Computed values

When Rb2ZrAs2 [P-4m2] is calculated with r²SCAN+rVV10, the minimum optical phonon frequency at q = 0 is 64 1/cm and the maximum phonon frequency ω_max at Γ (with NAC) is 262 1/cm.
When copper(II) tantalate [P21/c] is calculated with r²SCAN+U, the minimum optical phonon frequency at q = 0 is 40 1/cm.
When BeGaAsTe [Pmn21] is calculated with r²SCAN+rVV10, the minimum optical phonon frequency at q = 0 is 77 1/cm, the maximum phonon frequency ω_max at Γ (with NAC) is 542 1/cm and the maximum eigenvalue of the total (electronic + ionic) static dielectric tensor is 10.8.
We ran r2SCAN on Sr3Mn2O7 [I4/mmm] and found that its minimum optical phonon frequency at q = 0 is 104 1/cm.
We ran r2SCAN on gadolinium disilicate [P21/c] and found that its minimum optical phonon frequency at q = 0 is 53 1/cm.
We ran r²SCAN+U on CaFeSbO5 [C2/c] and found that its minimum optical phonon frequency at q = 0 is 48 1/cm.
When BaSr3Mn4O12 [R-3m] is calculated with r2SCAN, the minimum optical phonon frequency at q = 0 is 95 1/cm.
When guyanaite (chromium(III) oxyhydroxide) [Pmn21] is calculated with r²SCAN+U, the minimum optical phonon frequency at q = 0 is 223 1/cm.
When FeTi2NbO8 [Amm2] is calculated with r²SCAN+U, the minimum optical phonon frequency at q = 0 is 75 1/cm.
When Ba3LaZr2Ti2N8 [Cm] is calculated with r²SCAN+rVV10, the minimum optical phonon frequency at q = 0 is 74 1/cm and the maximum zone-center phonon frequency without the nonanalytic correction is 733 1/cm.
When FeTaO4 [I41md] is calculated with r²SCAN+U, the minimum optical phonon frequency at q = 0 is 92 1/cm.
When ordered scheelite-type bismuth iron molybdate is calculated with r²SCAN+U, the minimum optical phonon frequency at q = 0 is 48 1/cm.
When InS [P63mc] is calculated with r²SCAN+rVV10, the minimum optical phonon frequency at q = 0 is 22 1/cm and the maximum phonon frequency ω_max at Γ (with NAC) is 316 1/cm.
We ran r²SCAN+U on TaMoO4 [I41md] and found that its minimum optical phonon frequency at q = 0 is 103 1/cm.
When triclinic cupric tungstate [P-1] is calculated with r²SCAN+U, the minimum optical phonon frequency at q = 0 is 94 1/cm.
When TiV2O6 [C2/m] is calculated with r²SCAN+U, the minimum optical phonon frequency at q = 0 is 96 1/cm.
When gadolinium(III) oxide [Pnma] is calculated with r2SCAN, the minimum optical phonon frequency at q = 0 is 44 1/cm.
When Zr2TeO6 [P21/c] is calculated with r²SCAN+D4, the minimum optical phonon frequency at q = 0 is 51 1/cm, the maximum phonon frequency ω_max at Γ (with NAC) is 815 1/cm and the out-of-plane ε_0 is 22.05.
We ran r²SCAN+rVV10 on BaCdGeS4 [Fdd2] and found that its minimum optical phonon frequency at q = 0 is 40 1/cm, its maximum phonon frequency ω_max at Γ (with NAC) is 424 1/cm and its average frequency ω_avg of the polar lattice vibrations is 139 1/cm.
When Sr3CaB8O16 [P2] is calculated with r2SCAN, the minimum optical phonon frequency at q = 0 is 54 1/cm.
When LiCuSi [Pnma] is calculated with r2SCAN, the minimum optical phonon frequency at q = 0 is 90 1/cm and the maximum zone-center phonon frequency without the nonanalytic correction is 403 1/cm.
When Mg2Ti3O8 [P-1] is calculated with PBE0, the minimum optical phonon frequency at q = 0 is 101 1/cm and the maximum phonon frequency ω_max at Γ (with NAC) is 842 1/cm.
When Na6Cu3Ti2SnO12 [C2/m] is calculated with r²SCAN+U, the minimum optical phonon frequency at q = 0 is 124 1/cm.
When YFO [R3c] is calculated with r²SCAN+U, the minimum optical phonon frequency at q = 0 is 161 1/cm.